Compound  Case  Functional  Remark  Initial-state O 1s binding-energy shift (relative to its element's mean in the defect-free film) [eV]  Initial-state O 1s binding-energy shift (relative to the same atom without the defect) [eV]
low-density non-crystalline InGaZnO₄ (mass density 5.53 g/cm³)  O atom (bonded to 1 In, 2 Ga and 1 Zn; 3.66 Å from the defect) at interstitial H (charge -1; as H on metal; nearest metals Zn at 1.6 Å, Zn at 2.0 Å, Zn at 2.6 Å, Ga at 3.1 Å and Ga at 3.2 Å)  r²SCAN  not checked against measurements; a learned potential made the glass; usually not the lowest form at this charge; without the cell's charged background, about 0.2 eV higher per unit of positive charge; with the core hole its sign may differ  -0.42  0.01